Q: What does rev-vdW-DF2 give for rutile vanadium(IV) oxide (#136)?
A: The density of states within about 0.2 eV of the Fermi energy is 0.519 states/eV per atom, the spin polarization near the Fermi level is 89.47 % and the max. atomic spin moment ms is 1.026 μ_B.

Task: estimate the GFN1-xTB (tight binding) result for ordered Sn₀.₂₅Ge₀.₆₂₅Si₀.₁₂₅ (#6) (+4.5% uniaxial deformation along [100], cell otherwise fixed).
Answer: strain energy 15.24 meV atom⁻¹ and uniaxial stress (tension positive) 4.146 GPa

Q: What does WC give for TaNi2 (I4/mmm) (at 10 GPa)?
A: The density of states within about 0.2 eV of the Fermi energy is 0.437 states/eV per atom and the average Fermi velocity is 4.215 10⁵ m/s.

Task: estimate the DFT-PBEsol result for ordered CdSe₀.₅Te₀.₅ (#156).
Answer: elastic modulus C44 11.89 GPa